{"compound": "amorphous indium gallium zinc oxide with an atomic ratio of In:Ga:Zn = 1:2:1", "system": "O atom (bonded to 2 Ga and 1 Zn at 1.82 to 1.93 Å) (the higher in coupling of 2 such), melt-quench model no. 7, without defects", "method": "HSE06 on r2SCAN geometries", "remark": "such values missed their lab check; a learned potential made the glass", "¹⁷O C_Q [MHz]": 5.61}
{"compound": "rutile TiO2 supercell of 12 formula units containing 1 titanium vacancy and 4 P substituting for Ti", "system": "lowest in energy of the arrangements tried, relaxed to σ_ij = 0, C2 space group, indexed on the ideal rutile cell with a ≤ b", "method": "DFT-PBEsol", "remark": "the same calculation in r2SCAN+rVV10 missed its lab check; the rutile cell is partly reconstructed; undoped rutile TiO2 comes out much too soft", "soft-mode frequency (E ∥ a) [cm-1]": 192, "frequency of the soft mode polarized along b [cm-1]": 300, "soft phonon frequency for polarization along c [cm-1]": 170, "soft-mode fraction of the ionic dielectric tensor component ε_ion,aa": 0.16, "Δε_soft/ε_ion along b": 0.30, "proportion of the ionic dielectric response along c arising from the soft phonon": 0.12}
{"compound": "amorphous In-Ga-Zn oxide (In:Ga:Zn = 3:2:1)", "system": "Ga atom (neighbours O at 1.83, 1.84, 2.06 and 2.30 Å; H at 1.59 Å; nearest metal Zn at 3.00 Å; 1.59 Å from the defect) at an O vacancy holding one H (charge -1; as H on metal; the missing O was bonded to 2 In and 2 Ga; nearest metals Ga at 1.6 Å, In at 2.1 Å, Ga at 2.2 Å, In at 2.8 Å and Zn at 3.4 Å)", "method": "HSE06 on r2SCAN geometries", "remark": "such values missed their lab check; a learned potential made the glass; it may ionize in a larger cell; metals trap two of the electrons, and in HSE06 such forms are almost never as stable as charge +1", "gallium-71 quadrupolar coupling C_Q [MHz]": 33.1, "quadrupolar asymmetry parameter η_Q": 0.53}
{"compound": "HCOOH* → HCO* + OH* elementary step on molybdenum (321) with 1.8 acac ligands per square nanometre", "system": "1.67 nm² cell, acac: acetylacetonate", "method": "rev-vdW-DF2", "remark": "this method missed its lab check on clean surfaces' barriers; the layer has a lower arrangement that the search missed", "transition-state energy relative to the adsorbed reactant [eV]": 0.27, "reverse E_a relative to isolated adsorbed products [eV]": 2.09}
{"compound": "Janus monolayer PbSnSe2 of SnS type with Sn–Se in the top sublayer and Pb–Se in the bottom sublayer", "system": "nonpolar reference, fully relaxed", "method": "DFT (LDA)", "remark": "not checked against measurements; it has no polar well", "energy measured from that of the polar phase [meV per 4-atom cell]": 0.01}
{"compound": "an extra W atom in amorphous Si3N4", "system": "mean over cells' lowest sites", "method": "PBEsol on r2SCAN geometries", "remark": "not checked against measurements; a learned potential made the glass; the guest binds to a flaw of the glass in some cells", "charge-state transition level (3+/2+) referenced to the VBM [eV]": 0.32, "charge-state transition level (2+/1+) referenced to the VBM [eV]": 1.14, "charge-state transition level (1+/0) referenced to the VBM [eV]": 1.25}
{"compound": "PtSSe (Se-Pt-S from the bottom) on SnS2 bilayer in AbC AbC stacking", "system": "stacking sequence read from the bottom up, capital letters denote anions, lattice-matched by strain", "method": "DFT (LDA)", "remark": "not checked against measurements", "VBM relative to the vacuum level above [eV]": -6.461, "E_C − E_vac,top [eV]": -6.078}
{"compound": "wurtzite gallium mononitride", "space_group": "#186", "system": "Sc–Li complex (Sc_Ga–Li_Ga), charge state -2, Cs symmetry", "method": "DFT-r2SCAN", "average distance between the defect Li atom and 4 neighboring N atoms [Å]": 2.024, "net μ_spin [Bohr magnetons]": 0}
{"compound": "indium gallium zinc oxide", "space_group": "#10", "system": "F–W complex (F_i–W_In), Ga and Zn ordered in rows, charge +1, spin 1/2, on the In site with 6 O at a mean 2.19 Å, about Cs symmetry, nucleus: In with 6 O at 2.12 to 2.32 Å, 3.32 Å from the atom with the most spin, mean of 2 alike", "method": "PBEsol on HSE06 geometries", "remark": "sensitive to the k-mesh; the sign means little, as η is near 1", "¹¹⁵In nuclear quadrupole coupling constant [MHz]": 178}
{"compound": "monoclinic hafnium(IV) oxide", "space_group": "#14", "system": "Zr–Y complex (Zr_Hf–Y_Hf), charge -1, atom: O with 1 Zr at 1.99 Å, 1 Hf at 2.08 Å and 1 Y at 2.17 Å, 2.0 Å from the defect", "method": "DFT-r2SCAN", "net Bader charge on O in the ground state [e]": -1.31, "shift in the QTAIM atomic charge of O from its value in the defect-free crystal [e]": -0.02}
{"compound": "amorphous indium gallium zinc oxide with an atomic ratio of In:Ga:Zn = 3:1:1", "system": "In atom (bonded to 5 O; 2.79 Å from the defect) at interstitial H (charge -1; as a hydroxyl; nearest metals In at 2.7 Å, In at 2.7 Å, In at 2.7 Å, In at 2.8 Å and Ga at 3.1 Å)", "method": "LAK on r2SCAN geometries", "remark": "such values missed their lab check, which had only other elements; a learned potential made the glass; metals trap two of the electrons, and in HSE06 such forms are almost never as stable as charge +1; includes a lasting rearrangement of the glass; the sign means little, as η is near 1", "indium-115 quadrupolar coupling C_Q [MHz]": -114}
{"compound": "Ge wet-etch step modeled by Ge-Ge cleavage of the Ge(GeH3)(OH)2-GeH3 cluster with HF in water", "system": "microsolvated by 4 extra waters, 1 mol/L etchant, associative route, not the most favorable path found", "method": "r2SCAN-D4/SMD//B3LYP-D4", "remark": "this method missed its lab check; the vibrations don't confirm a saddle; ωB97M-V's barriers for Ge and SiGe are far above those from measured etch rates", "largest free energy barrier at 25 °C measured from the reactants or any preceding minimum [kJ mol⁻¹]": 127.0}